Calculated properties

When InAlTe2 (space group I-42d) is calculated with HSE06 hybrid DFT, the computed least direct gap is 1.94 eV.

When Al2SrGeO6 (space group C2/m, No. 12) is calculated with HSE06 hybrid DFT, the computed least direct gap is 6.25 eV.